DFT results

Formula, Space group, Method, Remark, Formation energy per atom [eV per atom]
Li2MgSiS2Te2, C2, r2SCAN, -, -1.02
ZrW2CrC4, R3m, MACE-MPA-0 (machine-learned potential), -, -0.09
Sc2In2AlN5, R3m, PET-OMAD-S (machine-learned potential), -, -0.98
CuMoF6, R-3, WC, doubtful: it includes the strain energy of another functional's geometry, -2.20